r2SCAN run on amorphous form of InGaZnO4, In atom (bonded to 6 O; 3.10 Å from the defect) at an O vacancy (charge +2; the missing O was bonded to 2 Ga and 1 Zn; nearest metals Zn at 2.1 Å, Ga at 2.4 Å, Zn at 2.9 Å, Ga at 2.9 Å and In at 3.1 Å) (remark: not checked against measurements; a learned potential made the glass; without the cell's charged background, about 0.2 eV higher per unit of positive charge; with the core hole its sign may differ) finished: initial-state In 1s binding-energy shift (relative to its element's mean in the defect-free film) = -0.06 eV, initial-state In 1s binding-energy shift (relative to the same atom without the defect) = 0.02 eV
r2SCAN run on amorphous oxide of In and Zn in the atomic ratio 2:1, In atom (bonded to 5 O and 1 H; to 5 O without the defect; 1.87 Å from the defect) at interstitial H (charge -1; as H on metal; nearest metals In at 1.8 Å, In at 1.9 Å, Zn at 2.6 Å, In at 3.2 Å and Zn at 3.5 Å) (remark: not checked against measurements; a learned potential made the glass; usually not the lowest form at this charge; without the cell's charged background, about 0.2 eV higher per unit of positive charge; with the core hole its sign may differ) finished: initial-state In 1s binding-energy shift (relative to its element's mean in the defect-free film) = -0.03 eV, initial-state In 1s binding-energy shift (relative to the same atom without the defect) = 0.26 eV
r2SCAN run on amorphous oxide of In and Ga in the atomic ratio 3:1, In atom (bonded to 6 O; 3.92 Å from the defect) at an O vacancy (charge +2; the missing O was bonded to 4 In; nearest metals In at 2.5 Å, In at 2.6 Å, In at 2.7 Å, In at 2.8 Å and Ga at 2.9 Å) (remark: not checked against measurements; a learned potential made the glass; without the cell's charged background, about 0.2 eV higher per unit of positive charge; with the core hole its sign may differ) finished: initial-state In 1s binding-energy shift (relative to its element's mean in the defect-free film) = 0.16 eV, initial-state In 1s binding-energy shift (relative to the same atom without the defect) = 0.13 eV
r2SCAN run on amorphous oxide with a metal composition of In:Ga:Zn = 2:3:1, In atom (neighbours O at 2.06, 2.19, 2.21 and 2.39 Å; H at 1.77 Å; nearest metal Zn at 3.18 Å; 1.72 Å from the defect) at an O vacancy holding one H (charge +1; as H on metal; the missing O was bonded to 1 In, 1 Ga and 1 Zn; nearest metals In at 1.7 Å, Zn at 2.1 Å, Ga at 2.4 Å, In at 3.2 Å and In at 3.4 Å) (remark: not checked against measurements; a learned potential made the glass; includes a lasting rearrangement of the glass; without the cell's charged background, about 0.2 eV higher per unit of positive charge; with the core hole its sign may differ) finished: initial-state In 1s binding-energy shift (relative to its element's mean in the defect-free film) = 0.56 eV, initial-state In 1s binding-energy shift (relative to the same atom without the defect) = 0.17 eV
r2SCAN run on amorphous oxide with a metal composition of In:Ga:Zn = 1:2:1, In atom (bonded to 5 O; 3.64 Å from the defect) at an O vacancy (charge +2; the missing O was bonded to 2 In and 1 Ga; nearest metals Ga at 2.4 Å, In at 2.4 Å, In at 2.4 Å, Zn at 3.0 Å and In at 3.6 Å) (remark: not checked against measurements; a learned potential made the glass; without the cell's charged background, about 0.2 eV higher per unit of positive charge; with the core hole its sign may differ) finished: initial-state In 1s binding-energy shift (relative to its element's mean in the defect-free film) = -0.05 eV, initial-state In 1s binding-energy shift (relative to the same atom without the defect) = 0.11 eV
r2SCAN run on amorphous oxide with a metal composition of In:Ga:Zn = 2:1:2, In atom (bonded to 4 O; 3.52 Å from the defect) at interstitial H (charge -1; as a hydroxyl; nearest metals Zn at 2.6 Å, Zn at 2.7 Å, In at 2.7 Å, Ga at 3.0 Å and Zn at 3.2 Å) (remark: not checked against measurements; a learned potential made the glass; it may ionize in a larger cell; metals trap two of the electrons, and in HSE06 such forms are almost never as stable as charge +1; includes a lasting rearrangement of the glass; without the cell's charged background, about 0.2 eV higher per unit of positive charge; with the core hole its sign may differ) finished: initial-state In 1s binding-energy shift (relative to its element's mean in the defect-free film) = 0.05 eV, initial-state In 1s binding-energy shift (relative to the same atom without the defect) = -0.04 eV
r2SCAN run on amorphous oxide with a metal composition of In:Ga:Zn = 2:1:3, In atom (bonded to 5 O; to 6 O without the defect; 2.36 Å from the defect) at an O vacancy holding one H (charge -1; as H on metal; the missing O was bonded to 2 In and 2 Zn; nearest metals Zn at 1.8 Å, Zn at 1.9 Å, In at 2.4 Å, In at 3.1 Å and Zn at 3.5 Å) (remark: not checked against measurements; a learned potential made the glass; the structure isn't a minimum in HSE06; it may ionize in a larger cell; metals trap two of the electrons, and in HSE06 such forms are almost never as stable as charge +1; without the cell's charged background, about 0.2 eV higher per unit of positive charge; with the core hole its sign may differ) finished: initial-state In 1s binding-energy shift (relative to its element's mean in the defect-free film) = 0.46 eV, initial-state In 1s binding-energy shift (relative to the same atom without the defect) = 0.49 eV
r2SCAN run on amorphous oxide with a metal composition of In:Ga:Zn = 5:1:6, In atom (bonded to 5 O; to 4 O without the defect; 2.82 Å from the defect) at interstitial H (charge -1; as a hydroxyl; nearest metals Zn at 2.5 Å, Zn at 2.6 Å, Ga at 2.7 Å, In at 2.7 Å and In at 2.8 Å) (remark: not checked against measurements; a learned potential made the glass; it may ionize in a larger cell; metals trap two of the electrons, and in HSE06 such forms are almost never as stable as charge +1; includes a lasting rearrangement of the glass; without the cell's charged background, about 0.2 eV higher per unit of positive charge; with the core hole its sign may differ) finished: initial-state In 1s binding-energy shift (relative to its element's mean in the defect-free film) = -0.15 eV, initial-state In 1s binding-energy shift (relative to the same atom without the defect) = -0.12 eV